Computed values

Task: estimate the rev-vdW-DF2 result for the band of the rock of CH3 bonded to three Ru (mixed with the antisymmetric C-H stretch of CH3 bonded to three Ru; the higher in wavenumber of 2 such; one mode per cell) at the reacting site before the step Me* + H* → CH4 (earlier: CH4 dissociates at a bond to H) on clean Ru(0001) surface (1.0 nm² surface cell) (remark: not checked against measurements).
Answer: IR intensity per cell with the field normal to the surface 0.1 km/mol